With DFT (r2SCAN), we obtain for the (111) surface of Zn2SiO4 (I-42d) a surface energy σ of 1.4 J m⁻².
Calculations on the (001) surface of LiCaCuGeSe4 (I-4, No. 82) with DFT (r2SCAN) yield a surface energy σ of 0.4 J m⁻².
Calculations on the (212) surface of WRe3 (P42/mmc) with DFT (r2SCAN) yield a surface energy σ of 3.4 J m⁻².
With DFT (r2SCAN), we obtain for the (0001) surface of Sc3Co4Pd2In3 (P-3m1, No. 164) a surface energy σ of 1.8 J m⁻².